Calculated properties

| Formula | Case | Functional | Remark | Quadrupole coupling C_Q of ⁷¹Ga [MHz] |
|---|---|---|---|---|
| a-InGaZnO4 model prepared by cooling at 3 K/ps | Ga atom (bonded to 4 O; 3.23 Å from the defect) at interstitial H (charge +1; as a hydroxyl; nearest metals Zn at 2.6 Å, Ga at 2.6 Å, Zn at 2.7 Å, In at 2.8 Å and In at 3.2 Å) | LAK on r2SCAN geometries | such values missed their lab check; a learned potential made the glass; includes a lasting rearrangement of the glass | 20.6 |